Computed values

According to r²SCAN, cubic tungsten (Im-3m, cubic) (in shear on (001) along [100], other stresses relaxed) has a lowest vibrational frequency of a small supercell strained 23.7% in shear (rigid translations removed, imaginary shown as negative) of 2.12 THz.